formula	system	functional	remark	core-level F 1s binding energy (from the vacuum level of the adsorbate-free surface, calibrated to one measured line) [eV]
fluorinated monoclinic HfO2(-111) surface (18.3 F/nm²)	surface F atom (bonded to 2 Hf; 1.4 Å below the adsorbate-free surface's top heavy atom) beside intact adsorbed Hf(NEtMe)4, at a coverage of 0.76/nm²	r²SCAN ΔSCF on r²SCAN+rVV10 geometries	its lab check passed, but had no case like this; the surface is metastable, as it has a lower form; a bond of the surface opens	692.96